4H-SiC (P6$_{3}$mc), complex formed by substitutional Be on the Si site and substitutional vanadium on the Si site, 4H polytype, charge 0, spin 1/2, on the hexagonal site of Si and the quasi-cubic site of Si, about C1 symmetry, nucleus: Si with 4 C at 1.86 to 1.90 Å, 1.86 Å from the atom with the most spin, the 3rd highest in isotropic coupling's size of 3 such by DD-PBE0 on HSE06 geometries (remark: the isotropic part lacks core polarization) => isotropic hyperfine interaction with the ²⁹Si nucleus 21.7 MHz, axial spin-dipolar term b of the ²⁹Si A-tensor (A∥ = a$_{iso}$ + 2b) 0.38 MHz
Si, substitutional W, charge -1, spin 1/2, about D2d symmetry, nucleus: Si with 4 Si at 2.35 to 2.36 Å, 4.52 Å from the atom with the most spin, mean of 8 alike by DD-PBE0 on HSE06 geometries (remark: the isotropic part lacks core polarization) => isotropic hyperfine interaction with the ²⁹Si nucleus 1.54 MHz, axial spin-dipolar term b of the ²⁹Si A-tensor (A∥ = a$_{iso}$ + 2b) -0.20 MHz
beta-Si3N4 (P63/m), Sc on Si's site, charge 0, spin 1/2, about Cs symmetry, nucleus: Si with 4 N at 1.66 to 1.77 Å, 3.61 Å from the atom with the most spin, mean of 2 alike by DD-PBE0 on HSE06 geometries (remark: the isotropic part lacks core polarization) => isotropic hyperfine interaction with the ²⁹Si nucleus 3.88 MHz, axial spin-dipolar term b of the ²⁹Si A-tensor (A∥ = a$_{iso}$ + 2b) -0.29 MHz
zircon-type HfSiO$_{4}$, F–Y complex (F$_{O}$–Y$_{Hf}$), charge -1, spin 1/2, about Cs symmetry, nucleus: Si with 3 O at 1.63 to 1.64 Å and 1 F at 1.95 Å, with the most spin by DD-PBE0 on HSE06 geometries (remark: this charge is never the stable one; the isotropic part lacks core polarization) => isotropic hyperfine interaction with the ²⁹Si nucleus -629 MHz, axial spin-dipolar term b of the ²⁹Si A-tensor (A∥ = a$_{iso}$ + 2b) -40.0 MHz
zincblende SiGe (F$\bar{4}$3m), substitutional Se on the Si site, an ordered alloy, charge +1, spin 1/2, about Td symmetry, nucleus: Si with 4 Ge at 2.40 Å, 5.92 Å from the atom with the most spin, mean of 12 alike by r2SCAN on HSE06 geometries (remark: the isotropic part lacks core polarization) => isotropic hyperfine interaction with the ²⁹Si nucleus -13.7 MHz, axial spin-dipolar term b of the ²⁹Si A-tensor (A∥ = a$_{iso}$ + 2b) -0.70 MHz